DFT results

DFT (r2SCAN) gives Sc4Sb2AsTe (Cmmm, orthorhombic) a density of states within about 0.2 eV of the Fermi level of 0.335 states/eV per atom, a shear modulus (Hill average) of 46.84 GPa, a Young's modulus (Hill average) of 116.2 GPa, a Poisson's ratio (Hill average) of 0.240, a longitudinal speed of sound in a polycrystal of 5.049 km/s and a transverse speed of sound in a polycrystal of 2.953 km/s.
DFT (LDA) gives intermetallic PtNi2Al3 (P4/mmm, tetragonal) a density of states within about 0.2 eV of the Fermi level of 0.375 states/eV per atom.
LDA (VWN) predicts that intermetallic Mo2CuRh (I4/mmm, tetragonal) (same cell size and shape as Mo2IrRh) has a density of states within about 0.2 eV of the Fermi level of 1.328 states/eV per atom and a mean Fermi velocity of 2.830 10⁵ m/s.
AM05 predicts that TiMoCN (R-3m, rhombohedral) (same cell size and shape as TiNbCN) has a density of states within about 0.2 eV of the Fermi level of 0.556 states/eV per atom.
hybrid DFT (HSE06) gives intermetallic MnNi3Ga2 (P-3m1, trigonal) ((0001) biaxial strain, ε_∥ = +1.5%, ε_⊥ = 0) a density of states within about 0.2 eV of the Fermi level of 0.366 states/eV per atom, a spin polarisation near the Fermi level of -39.52 % and a largest spin moment on one atom of 4.213 μB.
HSEsol gives zirconium aluminum carbide (Zr2AlC) (R-3m, rhombohedral) a density of states within about 0.2 eV of the Fermi level of 0.265 states/eV per atom and a mean Fermi velocity of 6.376 10⁵ m/s.
AM05 predicts that intermetallic Nb3Pd2 (I4/mmm, tetragonal) (-3% isotropic strain within the (001) plane) has a density of states within about 0.2 eV of the Fermi level of 0.740 states/eV per atom.
GAM gives intermetallic Mn3Co (Pm-3m, cubic) (same cell size and shape as Mn3Ir) a density of states within about 0.2 eV of the Fermi level of 1.110 states/eV per atom, a mean Fermi velocity of 2.315 10⁵ m/s, a spin polarisation near the Fermi level of -67.22 % and a largest spin moment on one atom of 3.957 μB.
DFT (r2SCAN) gives NbCo2Cu (P4/mmm) a density of states within about 0.2 eV of the Fermi level of 0.202 states/eV per atom and a mean Fermi velocity of 4.158 10⁵ m/s.
DFT (LDA) gives C15 TaCr2 a density of states within about 0.2 eV of the Fermi level of 1.032 states/eV per atom.
AM05 predicts that CrAu5 (Cmmm) (on the lattice of WAu5) has a density of states within about 0.2 eV of the Fermi level of 0.363 states/eV per atom, a spin polarisation near the Fermi level of 1.96 % and a largest spin moment on one atom of 3.838 μB.
DFT (r2SCAN) predicts that Ga4NSb3 (Pmm2) has a density of states within about 0.2 eV of the Fermi level of 0.081 states/eV per atom.
DFT-PBEsol predicts that Si3C (P-3m1) (+3% uniaxial strain along [11-20], other dimensions held) has a density of states within about 0.2 eV of the Fermi level of 0.191 states/eV per atom, an energy relative to the unstrained cell of 6.612 meV/atom and a uniaxial stress, positive in tension of 4.966 GPa.
BEEF-vdW predicts that intermetallic Na5Al2 (R-3m, rhombohedral) has a density of states within about 0.2 eV of the Fermi level of 0.502 states/eV per atom.
vdW-DF3-opt1 gives aluminum boride (AlB2) (P6/mmm, hexagonal) a density of states within about 0.2 eV of the Fermi level of 0.125 states/eV per atom.
SCAN predicts that Ta2WCB2 (Amm2, orthorhombic) has a density of states within about 0.2 eV of the Fermi level of 0.508 states/eV per atom.
DFT (LDA) gives MoRu5Al4 (P4/mmm) a density of states within about 0.2 eV of the Fermi level of 0.758 states/eV per atom.
HISS gives niobium tungsten vanadium carbide (NbWVC3) (Amm2, orthorhombic) a density of states within about 0.2 eV of the Fermi level of 0.301 states/eV per atom.
DFT (r2SCAN) gives 1T-PdSe2 (+2% strain applied along the [0001] axis) a density of states within about 0.2 eV of the Fermi level of 0.369 states/eV per atom, a mean Fermi velocity of 4.764 10⁵ m/s, an energy relative to the unstrained cell of 0.743 meV/atom and a uniaxial stress, positive in tension of 0.491 GPa.
optB86b-vdW gives Co3NiGeSi3 (R3, rhombohedral) a density of states within about 0.2 eV of the Fermi level of 0.394 states/eV per atom.
HSEsol predicts that intermetallic Ti2InZn (P4/mmm, tetragonal) has a density of states within about 0.2 eV of the Fermi level of 0.827 states/eV per atom and a mean Fermi velocity of 2.975 10⁵ m/s.
DFT (LDA) predicts that intermetallic WPd2Ag (P4/mmm, tetragonal) has a density of states within about 0.2 eV of the Fermi level of 0.500 states/eV per atom and a mean Fermi velocity of 5.837 10⁵ m/s.
optB88-vdW predicts that SnGe4Pb (Imm2, orthorhombic) (3 GPa) has a density of states within about 0.2 eV of the Fermi level of 0.150 states/eV per atom.
DFT (r2SCAN) gives GaAl2N2Sb (I-4m2, tetragonal) a density of states within about 0.2 eV of the Fermi level of 0.415 states/eV per atom, a Drude plasma energy (mean over directions) of 5.128 eV, a Drude plasma energy (in the basal plane) of 6.017 eV, a Drude plasma energy (along c) of 2.544 eV, a resistivity times mean free path, ρλ (mean over directions) of 14.79 10⁻¹⁶ Ω m² and a resistivity times mean free path, ρλ (in the basal plane) of 12.31 10⁻¹⁶ Ω m².
DFT-PBEsol predicts that Sn4PbGeSi2 (Cm, monoclinic) ((001) biaxial strain, ε_∥ = +3%, ε_⊥ = 0) has a density of states within about 0.2 eV of the Fermi level of 0.152 states/eV per atom, an energy relative to the unstrained cell of 17.34 meV/atom and a mean in-plane stress, positive in tension of 2.917 GPa.
DFT-PBEsol gives AgAuCuSbSe4 (P222) (on the lattice of AgAuCuSbTe4) a density of states within about 0.2 eV of the Fermi level of 0.928 states/eV per atom.
rMS-RPBEl predicts that intermetallic Ti3Cu (P4/mmm, tetragonal) has a density of states within about 0.2 eV of the Fermi level of 0.903 states/eV per atom and a mean Fermi velocity of 2.083 10⁵ m/s.
optB88-vdW predicts that lanthanum nickel oxide (LaNiO3) (Imma, orthorhombic) has a density of states within about 0.2 eV of the Fermi level of 0.311 states/eV per atom.
DFT (r2SCAN) predicts that lanthanum platinum gallium germanide (LaPt2GaGe) (I4mm, tetragonal) has a density of states within about 0.2 eV of the Fermi level of 0.676 states/eV per atom, a Drude plasma energy (mean over directions) of 5.080 eV, a Drude plasma energy (in the basal plane) of 4.992 eV, a Drude plasma energy (along c) of 5.252 eV, a resistivity times mean free path, ρλ (mean over directions) of 11.19 10⁻¹⁶ Ω m² and a resistivity times mean free path, ρλ (in the basal plane) of 10.75 10⁻¹⁶ Ω m².
vdW-DF3-opt2 predicts that Sc3NiCu2 (Cmmm) (+3% biaxial strain in the (001) plane) has a density of states within about 0.2 eV of the Fermi level of 0.744 states/eV per atom.
WC gives barium rhodium oxide (BaRh2O6) (P-31m, trigonal) (same cell size and shape as CaRh2O6) a density of states within about 0.2 eV of the Fermi level of 0.573 states/eV per atom.
HSE06+D3(BJ) gives 1T-TaSe2 (+0.8% strain applied along the [11-20] axis) a density of states within about 0.2 eV of the Fermi level of 0.384 states/eV per atom, a mean Fermi velocity of 6.954 10⁵ m/s, an energy relative to the unstrained cell of 0.654 meV/atom and a uniaxial stress, positive in tension of 1.313 GPa.